Computed values

WC run on Cu3Au-type Pt3In finished: electronic DOS in a window of about ±0.2 eV centered on the Fermi energy = 0.784 states/eV per atom, ⟨vF⟩ = 3.750 10⁵ m/s